First-principles data

| crystal | space group | case | method | calculated largest energy gap near the Fermi level [eV] | calculated E_LUMO − E_HOMO [eV] | total spin moment per cell [μB] | maximum local spin moment [μB] |
|---|---|---|---|---|---|---|---|
| InCdRbCl6 | P312 | neutral Cl self-interstitial, 27-atom supercell | DD-RSH-CAM | 5.181 | 5.181 | 1 | 0.612 |